DFT results

With r²SCAN on HSE06 geometries, we obtain for Ti on Hf's site next to interstitial O in monoclinic HfO2 in P21/c (charge -1, spin 1/2, about C1 symmetry, nucleus: O with 3 Hf at 2.05 to 2.10 Å, 4.43 Å from the atom with the most spin) (remark: this charge is never the stable one; in a test radical the isotropic part was over 25% off the all-electron value) an isotropic hyperfine interaction with the oxygen-17 nucleus of -6.71 MHz and an axial component of the ¹⁷O hyperfine tensor, (A∥ − A$_{iso}$)/2 of -3.86 MHz.
With PBEsol on HSE06 geometries, we obtain for the germanium–carbon complex ($\mathrm{Ge_{Al}}$–$\mathrm{C_{Al}}$) in sapphire (Al$_2$O$_3$) (charge -1, spin 1/2, about C3 symmetry, nucleus: O with 4 Al at 1.84 to 1.98 Å, 4.13 Å from the atom with the most spin, mean of 3 alike) (remark: this charge is never the stable one) an isotropic hyperfine interaction with the oxygen-17 nucleus of -5.22 MHz, an axial component of the ¹⁷O hyperfine tensor, (A∥ − A$_{iso}$)/2 of -0.76 MHz, a ¹⁷O C$_Q$ of 2.17 MHz and an integrated spin magnetization in the atom's Voronoi volume of 0.005 electrons.